Calculated properties

pristine Ru(0001), reaction Hf(OtBu)4 → C16H35HfO4* + H* (by C-H scission; Hf(OtBu)4 = tetrakis(tert-butoxo)hafnium) at a full inhibitor layer of trimethoxy(propyl)silane (bound by Si(nPr)(OMe)3 → SiC6H15O3* + ½ H2; 1.9 per nm²), 1.57 nm² supercell
functional: rev-vdW-DF2//r2SCAN+rVV10
remark: not checked against measurements; the inhibitors move aside, over an unknown barrier
energy change of reaction from isolated reactants to adsorbed products: 0.15 eV